TASK gives an N dangling bond (backed by three Ga) with added H near the interface of SiO2 on the polar faces of Al0.25Ga0.75N (in the Al0.25Ga0.75N, 1.1 Å away from interface 2 with SiO2, nitrogen face (000-1)) (remark: one site in one model; one charge is only metastable; a lower structure may be missing; the same calculation in HSE06 missed its lab check) an E(+2/+1) − EV, with EV of Al0.25Ga0.75N of -1.16 eV and an E(+1/0) − EV, with EV of Al0.25Ga0.75N of -0.20 eV.
HSE gives an H interstitial near the Al2O3/Al0.25Ga0.75N(0001) interface (5.0 Å inside the amorphous Al2O3 from interface 1, where it meets the Ga face (0001) of Al0.25Ga0.75N, charge +1 geometry bonded to 1 O, charge -1 geometry bonded to 2 Al) (remark: one site in one model; a metastable level; the H stays a proton, with its electrons on the stack's own atoms; its depth differs with its charge; this method missed its lab check) an E(0/-1) − EV, with EV of Al0.25Ga0.75N of 1.56 eV, a trap depth below the Al0.25Ga0.75N conduction band edge, 0/-1 transition of 2.15 eV, a thermodynamic charge-state transition energy (0/-1) measured from the valence band top of amorphous Al2O3 of 2.19 eV and a thermodynamic transition level (0/-1), energy below the conduction band minimum of amorphous Al2O3 of 3.25 eV.
HISS gives an N vacancy near the interface of Si3N4 on the polar faces of Al0.25Ga0.75N (1.8 Å into the amorphous Si3N4 from interface 2, the N face, (000-1), of Al0.25Ga0.75N against Si3N4, at a site bonded to 3 Si) (remark: one site in one model; a metastable level in HSE06; the carrier is trapped on other atoms nearby; the same calculation in HSE06 missed its lab check) an E(+1/0) − EV, with EV of Al0.25Ga0.75N of 3.39 eV and an E(0/-1) − EV, with EV of Al0.25Ga0.75N of 2.20 eV.